[harmonic free energies on optB88-vdW//rev-vdW-DF2] adsorbed layer of atomic nitrogen on MoSi2(110) (tetragonal phase, Mo/Si-terminated), simulation cell of 1.25 nm² in the surface plane (remark: not checked against measurements; rough, and ignores reactions; a lower bound, as no denser layer was counted): equilibrium coverage (200 °C, under 10 Pa of N2) = 2.4 per nm², equilibrium coverage (300 °C, under 10 Pa of N2) = 2.4 per nm², equilibrium coverage (400 °C, under 10 Pa of N2) = 2.4 per nm²
[PBE0-D3(BJ)/SMD//B3LYP-D4] aqueous etch step in which acid hydrolysis with H3O⁺ breaks the Si-N bond of Si(OH)2-NH in silicon nitride modeled as the ring cluster Si(OH)2NH(SiH2NH), microsolvated by 3 extra waters, 1 mol/L etchant, associative route (remark: this method missed its lab check; in ωB97M-V/SMD it lies below a neighboring minimum, so is no barrier from that side): Gibbs energy of the second transition state relative to the separated reactants (Si-N breaks and H transfer, 25 °C) = -30.3 kJ/mol
[rev-vdW-DF2//r2SCAN+rVV10] amorphous HfO2 with 6.7 OH per nm², reaction O-H* + Hf(NMe2)4 → O-Hf(NMe2)3* + HNMe2 (Hf(NMe2)4 = tetrakis(dimethylamido)hafnium) at a full inhibitor layer of hexanethiol (bound by HexSH + OH* → C6H13S* + H2O; 4.2 per nm²), less one molecule per cell,, 1.19 nm² cell (remark: not checked against measurements; an unconfirmed saddle; one patch of a glass that a learned potential made): transition-state energy (relative to the separated reactants) = 0.63 eV, activation barrier (from the adsorbed state) = 1.33 eV, shift of the transition-state energy by the inhibitor (inhibited less uninhibited surface, each at its best site) = 2.30 eV
[GGA-PBEsol] cubic iridium [#225], sheared along [1-10] on (110), cell otherwise free to relax (remark: the same calculation in r2SCAN missed its lab check; in r2SCAN an instability sets in before the peak): ideal shear strength (first peak of the true stress) = 33.1 GPa
[rev-vdW-DF2] B6O [R-3m] (remark: not checked against measurements): formation energy (from α-boron and O₂ gas) = -0.73 eV/atom
[r2SCAN+rVV10] p(2×2) asymmetric-dimer structure of clean Ge(100), reaction GeCl4 → GeCl3* + Cl*, lateral cell area: 1.28 nm²: length of the new Ge-Ge bond in the product = 2.46 Å, length of the new Cl-Ge bond in the product = 2.19 Å
[r2SCAN + T-matrix and Boltzmann transport] wurtzite GaN [P63mc], As on Ga's site, neutral, 1e20 defects/cm³ (remark: this method missed its lab check): mean phonon-defect scattering rate from the force-constant change alone (1 THz) = 0.13 ns⁻¹, mean phonon-defect scattering rate from the force-constant change alone (1.5 THz) = 0.80 ns⁻¹, mean phonon-defect scattering rate from the force-constant change alone (2 THz) = 3.5 ns⁻¹, mean phonon-defect scattering rate from the force-constant change alone (3 THz) = 58 ns⁻¹, mean phonon-defect scattering rate from the force-constant change alone (4 THz) = 70 ns⁻¹, mean phonon-defect scattering rate from the force-constant change alone (6 THz) = 53 ns⁻¹
[scalar-relativistic Hartree-Fock] an isolated pair of neutral Ag and Ir atoms, lowest electronic state found, classical scattering by the repulsive part of the potential, by centre-of-mass energy (remark: not checked against measurements): momentum-transfer cross section (at 100 eV) = 5.40 Å², momentum-transfer cross section (at 300 eV) = 3.49 Å², momentum-transfer cross section (at 1000 eV) = 2.05 Å², momentum-transfer cross section (at 3000 eV) = 1.17 Å²
[GGA-PBEsol] P42/nmc-phase HfO2 with 3.12% Al and 3.12% Sc cation substitution, compensated by vacancies on 1.56% of the O sites, zero pressure, one Hf30AlScO63 SQS (remark: the same calculation in r2SCAN+rVV10 missed its lab check; the tetragonal cell is distorted, and is tetragonal only on average): energy relative to the polar Pca21 phase = 25.6 meV per formula unit
[r2SCAN+rVV10//rev-vdW-DF2] elementary step *Rh(CH2CHCH2)(CO)2 + *H → *Rh(CO)2 + *CH3CHCH2 on the Si-terminated RhSi(011) surface (MnP structure, b < a < c) (remark: the same calculation in rev-vdW-DF2 missed its lab check; only an estimate, as no saddle converged): activation barrier from the separately adsorbed reactants = 0.45 eV
[RPBE] S at the [1-10] Σ19 (116) symmetric tilt grain boundary in bcc Mo, area per solute atom of 0.61 nm² (remark: only its sign in r2SCAN was checked against measurements): Rice-Wang change in the work of separation per solute atom (negative if embrittling) (solute at its most stable site on either fracture surface) = -1.67 eV
[r2SCAN meta-GGA] amorphous indium zinc oxide (In:Zn = 1:2 in atomic ratio) with interstitial hydrogen, H attached to Zn (1.65 Å) and a second Zn (1.81 Å), 2.42 Å from the closest O, charge state q = -1 (remark: a learned potential made the glass; this method's wavenumbers just missed their lab check): highest harmonic wavenumber of H = 1462 cm-1, Bader charge of H = -0.44 e
[rev-vdW-DF2//r2SCAN+rVV10] unpassivated, adsorbate-free Si(001) surface, 2×1, reaction 2 P (top layer) → P2(g) + a dimer vacancy (desorption of a group V dimer) at the two atoms of one dimer (bare P and bare P), 2.36 nm² slab cell (remark: not checked against measurements; a spin crossing wasn't calculated; its electronic state is in doubt; no saddle was found): activation barrier = 4.71 eV
[RPBE] interstitial F at the (131) twin grain boundary in C54-phase TiSi2, 1 solute atom per 0.73 nm², axes chosen with a < b < c (remark: not checked against measurements): Rice-Wang change in the work of separation per solute atom (negative if embrittling) (solute left where the cleavage finds it) = -2.76 eV
[a mean-field microkinetic model on r2SCAN+rVV10//rev-vdW-DF2 (worse than guessing on published processes)] thermal ALD of PtSi on Si-terminated PtSi(011) (axes b < a < c) from Pt(CH3)3Cp, then SiH4, doses: 10 Pa for 2 s then 100 Pa for 10 s, with 5 s purges (remark: this model missed its lab check; the model has no sink for the precursor's carbon, so any that stays limits growth; saturation is unsure, as dense layers rebuild the surface; no growth of PtSi, with solid SiC favoured; that may be false, as this functional puts deposition too far uphill; not yet steady): net Pt growth per cycle (400 °C) = 0.00 atoms/nm², net Si growth per cycle (400 °C) = 0.00 atoms/nm²
[r2SCAN meta-GGA] Na at an Ru site in a-Ru37Ta37N26, sample mean, one value per site (remark: a learned potential made the glass): Bader charge of Na = 0.74 e, Bader volume of Na = 6.8 Å³, magnetic moment of Na = 0.0 μB, distance from Na to its nearest atom = 2.44 Å
[scalar-relativistic MP2] an isolated pair of neutral Nb and Hf atoms, lowest electronic state found, relative to the separate atoms (remark: not checked against measurements; lacks spin-orbit coupling, which matters here; less sure, as one determinant describes the pair poorly; far from CCSD(T), as second order isn't enough): interaction energy (1.8 Å apart) = -1.503 eV
[r2SCAN meta-GGA] amorphous InGaZnO4, O atom (bonded to 3 In and 1 Ga; 2.98 Å from the defect) at an O vacancy holding one H (charge +1; as H on metal; the missing O was bonded to 1 In, 1 Ga and 1 Zn; nearest metals In at 1.9 Å, Ga at 2.3 Å, Zn at 2.4 Å, In at 2.8 Å and In at 3.4 Å) (remark: not checked against measurements; a learned potential made the glass; without the cell's charged background, about 0.2 eV higher per unit of positive charge; with the core hole its sign may differ): initial-state O 1s binding-energy shift (relative to its element's mean in the defect-free film) = 0.24 eV, initial-state O 1s binding-energy shift (relative to the same atom without the defect) = 0.23 eV
[r2SCAN on r2SCAN+rVV10 geometries] bare Al(111), surface Al atom (bonded to 9 Al, and to Cl of the adsorbate; 0.1 Å above the adsorbate-free surface's top heavy atom) beside reacted SiCl4 (split into Cl3Si (on Al) and Cl (on Al)), coverage 0.91 per nm² (remark: other products may be lower): Bader charge of Al (ground state) = 0.33 e, Bader charge of Al (with the core hole, counting its charge) = -0.98 e
[scalar-relativistic LDA] C + Lu system (two neutral atoms in free space), state: lowest found, energy reference: free atoms (remark: not checked against measurements): interaction energy (1.1 Å apart) = 20.28 eV, interaction energy (1.2 Å apart) = 10.54 eV, interaction energy (1.3 Å apart) = 4.698 eV, interaction energy (1.4 Å apart) = 1.154 eV, interaction energy (1.5 Å apart) = -1.201 eV, interaction energy (1.6 Å apart) = -2.667 eV
[r2SCAN meta-GGA] wurtzite-structure AlN with 6.25% cation-site occupancy by hafnium and 2.08% charge-compensating metal-site vacancies, (0001) film, equibiaxial strain -2%, one SQS realization, cell contents Al44Hf3N48 (remark: not checked against measurements): static permittivity perpendicular to c (at fixed strain) = 8.05, static permittivity along c (at fixed strain) = 9.64
[r2SCAN meta-GGA] BN [F-43m], coherent twin boundary on (111), a rotation twin, with 10×10²⁰ free holes per cm³: expansion normal to the fault = 0.019 Å
[LC-ωPBE-D3(BJ)/SMD//B3LYP-D4] acetic acid-induced Si–O scission in Si(OSiH3)F2-OSiH3 (a cluster mimicking SiO2) in aqueous medium, microsolvated by 3 extra waters, 1 mol/L etchant, associative route (remark: this method missed its lab check; in ωB97M-V/SMD it lies below a neighboring minimum, so is no barrier from that side): Gibbs energy of the first transition state relative to the separated reactants (Si-O forms, 25 °C) = 42.5 kJ/mol
[r2SCAN+rVV10//rev-vdW-DF2] CO on TiN(100) with mixed N/Ti termination, simulation cell of 1.07 nm² in the surface plane (remark: not checked against measurements): mean adsorption energy per adsorbate (negative if bound) (0.9 per nm²) = -0.94 eV, mean adsorption energy per adsorbate (negative if bound) (3.7 per nm²) = -0.94 eV, mean adsorption energy per adsorbate (negative if bound) (5.6 per nm²) = -0.93 eV, mean adsorption energy per adsorbate (negative if bound) (7.5 per nm²) = -0.92 eV, mean adsorption energy per adsorbate (negative if bound) (9.3 per nm²) = -0.91 eV, mean adsorption energy per adsorbate (negative if bound) (11.2 per nm²) = -0.88 eV